| crystal | case | functional | remark | lower bound on the transition state's imaginary frequency [cm-1] |
|---|---|---|---|---|
| (2×1)-reconstructed Si0.5Ge0.5(100) surface with each dimer atom terminated by one chlorine atom | etch step (*Si)GeCl3 + *Ge-Cl → *Si + *Ge + GeCl4(g) (GeCl4 leaving, with a neighbour's Cl; once the site has reacted with 2 Cl2), at the Ge that starts bonded to Cl at 2.18, Cl at 2.18, Cl at 2.19, Cl at 2.78 and Si at 2.53 Å, whose 2.53 Å bond breaks, 1.22 nm² cell | r²SCAN+rVV10 | includes the strain of a crowded layer; one random arrangement of the alloy; the saddle covers only a later part of the step; so low a frequency is only rough | 182 |
| hydroxylated α-cristobalite SiO2(101) (single silanols, 4.9 OH/nm²) | reaction O-H* + AlH3(NEtMe2) → O-AlH2(NEtMe2)* + H2 (first ligand exchange), computational cell spanning 1.63 nm^2 | r²SCAN+rVV10 | so low a frequency is only rough | 96 |